Simulation summary

## tetragonal LiSr2CoN2 (space group P4_2/mnm), spins alternating (001) planes
LDA results
remark: doubtful: it includes the strain energy of another functional's geometry
energy difference ΔE relative to the calculation started from ferromagnetic (FM) order: 27.65 meV per Co atom